{"formula": "OH/H-terminated Si(100)-(2×1) (one of each per dimer, all OH on the same side of the dimer row)", "case": "surface Si atom (bonded to O and 2 Si, and to Cl of the adsorbate; 1.5 Å below the adsorbate-free surface's top heavy atom) beside reacted Cl2 (split into 2 × Cl (on Si)), at a coverage of 0.85/nm²", "xc": "r²SCAN ΔSCF on r²SCAN+rVV10 geometries", "remark": "other products may be lower", "Si 2p3/2 XPS binding energy referred to the vacuum level of the surface before adsorption and calibrated to a single measured peak [eV]": 105.42, "Si 2p3/2 BE shift from the substrate signal [eV]": 1.85, "ΔBE_initial(Si 2p3/2) vs. substrate peak [eV]": 1.21, "final-state component of the Si 2p3/2 CLS (referenced to the substrate line) [eV]": 0.64}
{"formula": "amorphous SiO2 with 4.1 Si-CH3 groups/nm²", "case": "surface Si atom (bonded to 3 O, and to O of the adsorbate; 1.9 Å below the adsorbate-free surface's top heavy atom) beside reacted H2O2 (split into OH (on Si) and CH4O (with CH3 from the slab, with no bond to the surface)), at a coverage of 0.69/nm²", "xc": "HSE06 ΔSCF on r²SCAN+rVV10 geometries", "remark": "its lab check passed, but had no case like this; one small patch, and a learned potential made the glass; other products may be lower", "Si 2p3/2 XPS binding energy referred to the vacuum level of the surface before adsorption and calibrated to a single measured peak [eV]": 107.78, "Si 2p3/2 BE shift from the substrate signal [eV]": -0.32}